compound  theory  heat of formation [eV atom⁻¹]
chalcopyrite CuBS₂  r2SCAN meta-GGA  -0.46